Calculated properties

When As_Se (site 2 of 4) in MoSe4W (space group P-3m1) (1 in 24) is calculated with PBE+D3(BJ) (remark: doubtful), the net spin magnetic moment per cell is 0.071 Bohr magnetons and the maximum spin magnetic moment on a single atom is 0.013 Bohr magnetons. When a (010)-oriented slab of NiP3Si2 (about 11 Å thick (on the ordered crystal's own axes)) is calculated with rev-vdW-DF2, the N(E) within ~0.2 eV of E_F is 0.415 states/eV per atom. We ran DFT-PBEsol on Mo2W(010) (space group Cmmm) (6.7 Å film) and found that its workfunction is 4.9 eV. When CoMo2(101) (space group I4/mcm) (3.7 Å film) is calculated with DFT-PBE (remark: doubtful: it includes the strain energy of another functional's geometry), the γ_surf is 2.9 J/m2.